Computed values

cubic Ga$_{4}$SnS$_{4}$ [Pa-3, cubic] | r²SCAN | bulk modulus K 39 GPa
rhombohedral InNbF$_{6}$ [R-3, rhombohedral] | r²SCAN | net spin moment 0.0 μB per atom
orthorhombic TiFe$_{14}$Al [Cmmm, orthorhombic] | r²SCAN | bulk modulus K 160 GPa
orthorhombic Cs$_{12}$ScIr$_{3}$F$_{28}$ [Immm, orthorhombic] | r²SCAN | ρ$_{calc}$ 4.98 g/cc | energy relative to competing phases -8 meV per atom | cohesive energy per atom 4.05 eV/atom | total density of states (TDOS) at E$_{F}$ 0.35 per eV per atom
struvite-type TlMgAsO$_{4}$·6H$_{2}$O | r²SCAN+rVV10 | mean atomic volume 10 Å³ per atom
tetragonal MgZrAg [P4/nmm, tetragonal] | r²SCAN | mean atomic volume 20 Å³ per atom
cubic MgZn$_{3}$Se$_{4}$ [P-43m, cubic] | r²SCAN | modulus of elasticity in shear 26 GPa | Young's modulus 67 GPa
monoclinic KNaCdO$_{2}$ [C2/m, monoclinic] | r²SCAN | ΔE$_{f}$ -1.3 eV/atom
tetragonal Li$_{8}$Au [I4/mmm, tetragonal] | r²SCAN | elongation of the equilibrium crystal shape 1.06 | particle flatness (Wulff model) 1 | surface area fraction of the dominant form on the equilibrium crystal shape 31 % | area-weighted mean surface energy from the Wulff construction 0.50 J m-2 | 5 nm particle formation energy -0.094 eV/atom | Wadell sphericity of the Wulff polyhedron 0.94
tetragonal Cd$_{2}$SnGeP$_{4}$ [I-4, tetragonal] | an optimally tuned hybrid with spin-orbit coupling | calculated band-gap energy 1.4 eV
orthorhombic CoPdGe$_{2}$ [Pmc2$_{1}$, orthorhombic] | r²SCAN | minimum site-exchange energy of two unlike atoms 0.48 eV
δ′-Ti2N [I41/amd] | r²SCAN | E$_{ads}$ of OH (r2SCAN) -2.28 eV
La3InTe6 [Cmc21] | r²SCAN+rVV10 | ρ$_{calc}$ 5.88 g/cc | energy relative to competing phases 40 meV per atom | cohesive energy per atom 4.52 eV/atom
BaMn(AsO4)2 [C2/m], (11-2) surface | r²SCAN+U | surface energy 0.7 J m-2
TlPbCuAs2S5 [P-1] | r²SCAN+rVV10 | ρ$_{calc}$ 5.68 g/cc | energy relative to competing phases 11 meV per atom | cohesive energy per atom 3.48 eV/atom; vs measured: density 5.71 g/cm³ (wallisite)
HfTiO4 [P2/c], no spin | r²SCAN | modulus of elasticity in shear 67.5 GPa | Young's modulus 178 GPa